Calculated properties

1. Co adatom on Ir(111): transition-state theory on PBEsol (remark: the same calculation in r2SCAN+rVV10 missed its lab check on barriers; the prefactor is assumed, and may be tenfold off) rate per path of hopping in the easiest direction (25 °C) 7.5e+07 s⁻¹, rate per path of hopping in the easiest direction (100 °C) 9.1e+08 s⁻¹, rate per path of hopping in the easiest direction (250 °C) 1.7e+10 s⁻¹, rate per path of hopping in the easiest direction (400 °C) 9.3e+10 s⁻¹
2. gas-phase ligand exchange MoO2(acac)2 + AlH3 → MoH(O)2(acac) + AlH2(acac), acac: acetylacetonate: PW6B95-D3(BJ)//ωB97X-D3(BJ) (remark: not checked against measurements) activation enthalpy at 298 K (from separated reactants, singlet path) -73.7 kJ/mol